{"formula": "La2NiPt", "sg": "Amm2, No. 38", "xc": "DFT-r2SCAN", "bulk modulus [GPa]": 74}
{"formula": "Ag2GeS3", "sg": "Cmc21, No. 36", "case": "Mn(Ge)", "xc": "the study of a defect (r2SCAN, along one configuration coordinate)", "defect emission linewidth (FWHM) at room temperature [eV]": 0.18}
{"formula": "LiIr3(1 0 1)", "sg": "Imm2, No. 44", "xc": "DFT-r2SCAN", "E_surf [J/m²]": 2.40}
{"formula": "In2SnSe", "sg": "I-42d, No. 122", "xc": "HSE06+D3", "theoretical VBM–CBM gap [eV]": 0.30}
{"formula": "LaAg5F8", "sg": "I-4m2, No. 119", "xc": "DD-RSH-CAM with spin-orbit coupling", "theoretical DD-RSH-CAM direct–fundamental gap difference E_g,dir − E_g [eV]": 0.19}
{"formula": "Ba17MnCr12S36(1 -2 0)", "sg": "P1, No. 1", "xc": "DFT-r2SCAN", "E_surf [J/m²]": 0.60}
{"formula": "La12Y11GaO24(O2)12", "sg": "Cm, No. 8", "xc": "DFT-r2SCAN", "theoretical VBM–CBM gap [eV]": 3.72}
{"formula": "CeIrIn2", "sg": "Cmcm, No. 63", "case": "V(In) (q = 0), indium-rich environment", "xc": "DFT-r2SCAN", "formation enthalpy [eV]": 1.66}